Within r2SCAN+rVV10, the reaction Ru(C6H6)(chd·H)* + H2 → RuH(C6H6)(chd·H)* + H* (with that H on an atom that held the fragment) on Ru(C₆H₆)(chd)-exposed amorphous HfO₂ (6.7 OH·nm⁻²) carrying O-Ru(C₆H₆)(chd·H)* from reaction with O-H* (1.19 nm² cell) (remark: not checked against measurements; a barrierless path may exist; a lower path may exist; one patch of a glass that a learned potential made) is found to have an activation barrier (from the adsorbed state) of 1.89 eV and a transition-state energy (relative to the separated reactants) of 1.76 eV.